DFT results

According to ωB97M-V/SMD//B3LYP-D4, the breaking of the Si-N bond of Si(SiH₃)₂(NH₂)-NHSiH₃ by OH⁻ in water (silicon-rich nitride cluster model) (3 further explicit waters, etchant at 1 mol/L, associative path) (remark: this method missed its lab check; ωB97M-V's Si-N barriers are far below those from measured etch rates) has a gas-phase electronic part of the Gibbs energy barrier at 25 °C of -94.5 kJ/mol, a continuum solvation part of the Gibbs energy barrier at 25 °C of 72.7 kJ/mol, a zero-point part of the Gibbs energy barrier at 25 °C of 14.9 kJ/mol, a thermal enthalpy part of the Gibbs energy barrier at 25 °C of -4.7 kJ/mol and an entropic (-TΔS) part of the Gibbs energy barrier at 25 °C of 65.7 kJ/mol. At the B3LYP-D4/C-PCM level, the intermediate in the aqueous cleavage of the Ge-O bond of Ge(GeH3)3-OGeH3 (a cluster model of germanium's native oxide) by H3PO4 (3 further explicit waters, etchant at 1 mol/L, associative path; at this point: adduct) shows a Ge-O distance (bond to the leaving group) of 2.442 Å. At the r2SCAN level, a Ga atom (bonded to 4 O; 3.46 Å from the defect) at an O vacancy holding two H (charge +2; as one H on metal and a hydroxyl; the missing O was bonded to 2 Ga and 2 Zn; nearest metals Zn at 1.5 Å, Ga at 1.9 Å, Zn at 2.2 Å, Ga at 2.3 Å and Ga at 3.3 Å) in a-In–Ga–Zn–O with cation ratio In:Ga:Zn = 1:3:2 (remark: not checked against measurements; a learned potential made the glass; without the cell's charged background, about 0.2 eV higher per unit of positive charge; with the core hole its sign may differ) shows an initial-state Ga 1s binding-energy shift (relative to its element's mean in the defect-free film) of 0.38 eV and an initial-state Ga 1s binding-energy shift (relative to the same atom without the defect) of -0.03 eV. At the collision-limit rate theory on ωB97M-V//ωB97X-D3(BJ) level, the gas-phase ligand exchange WH3(O)F + AlH3 → WH4(O) + AlH2F (remark: not checked against measurements; no saddle was found, and the real rate may be far lower; the pair may be trapped as a complex) shows a log10 of an upper bound on the rate constant in cm³ molecule⁻¹ s⁻¹ (100 °C, high-pressure limit) of -9.9, a log10 of an upper bound on the rate constant in cm³ molecule⁻¹ s⁻¹ (200 °C, high-pressure limit) of -9.7, a log10 of an upper bound on the rate constant in cm³ molecule⁻¹ s⁻¹ (300 °C, high-pressure limit) of -9.6 and a log10 of an upper bound on the rate constant in cm³ molecule⁻¹ s⁻¹ (400 °C, high-pressure limit) of -9.5.